We ran LDA on the (100) surface of CaBiO2I (space group I4mm) (6.0 Å film) and found that its ionization potential is 4.32 eV.
We ran HSE on the neutral point defect v_O (next to 1 Ge and 2 Pd) in a sheet of Pd2GeO6 (27-atom host supercell) (remark: doubtful) and found that its ionization potential is 8.14 eV.
We ran HSE12 on the (010) surface of TlTaSe3 (space group Pnma) (7.2 Å film) and found that its ionization potential is 6.25 eV.
We ran GGA-PBEsol on the (100) surface plane of MgAg2SiS4 (space group I-42m, #121) (13.7 Å thick film) and found that its ionization potential is 6.30 eV.
We ran rVV10 on a two-dimensional crystal of BiTe2Br4 (space group P-1, #2) (2 layers thick) and found that its ionization potential is 6.41 eV.
When the (11-20) surface plane of ZrTiNi2Ge2 (space group R3m, #160) (8.1 Å thick film) is calculated with N12, the ionization potential is 3.49 eV.
When the (100) surface plane of Mg2Cd3Te5 (space group C2, #5) (5.1 Å thick film) is calculated with HSE, the ionization potential is 6.14 eV.
We ran GGA-PBEsol on the point defect S_Br (next to 2 Th) in a sheet of SrThBr6 (substitution level 1/24) (remark: doubtful) and found that its ionization potential is 6.59 eV.
When the (11-20) surface of Ge2HfTiO6 (space group R3m) (11.2 Å film) is calculated with HSE, the ionization potential is 4.74 eV.
We ran r²SCAN on the (010) surface plane of GeSiO4 (space group Cmmm, #65) (9.2 Å thick film) and found that its ionization potential is 7.86 eV.
We ran LDA on the (100) surface plane of cristobalite-type GeO2 (space group P4_12_12, #92) (12.5 Å thick film) and found that its ionization potential is 8.27 eV.
When the (100) surface plane of Mg2AgAlS4 (space group I-42m, #121) (8.5 Å thick film) is calculated with r²SCAN, the ionization potential is 6.48 eV.
We ran HSEsol on the (110) surface of KNa4I5 (space group I4/mmm) (9.8 Å film) and found that its ionization potential is 6.50 eV.
When a sheet of WMo3Se4Te4 (space group Cm) (1 layer) is calculated with HLE16 (remark: doubtful), the ionization potential is 6.70 eV.
We ran HISS on the (11-20) surface plane of CoOsF6 (space group R-3, #148) (13.0 Å thick film) and found that its ionization potential is 8.76 eV.
When the (100) surface of Pb4S2SeTe (space group C2/m) (14.0 Å film) is calculated with LDA, the ionization potential is 5.46 eV.
When the (11-20) surface plane of LaLuO3 (space group P3m1, #156) (3.7 Å thick film) is calculated with SCAN, the ionization potential is 4.70 eV.
When the (100) surface plane of Bi2Se2Te (space group Immm, #71) (8.5 Å thick film) is calculated with HSE, the ionization potential is 5.61 eV.
We ran TM on the (010) surface plane of LuYO4 (space group Cm, #8) (7.3 Å thick film) and found that its ionization potential is 4.12 eV.
We ran HSE on the (10-10) surface plane of Pb2Sn2SeTe3 (space group R-3m, #166) (6.4 Å thick film) and found that its ionization potential is 4.65 eV.
We ran HSE on Hg substituting for Cd in a sheet of CdI2 (1 in 12) and found that its ionization potential is 6.99 eV.
When a two-dimensional crystal of HfPtSe2Te2 is calculated with HSE (remark: doubtful), the ionization potential is 5.31 eV.
When a two-dimensional crystal of BiInTe3 (space group P2_1/m, #11) (2 layers thick) is calculated with r2SCAN+D3(BJ), the ionization potential is 5.22 eV.
When the (001) surface of Sr2CuP2O8 (space group C2/m) (6.3 Å film) is calculated with optB88-vdW (remark: not the ground state), the ionization potential is 5.39 eV.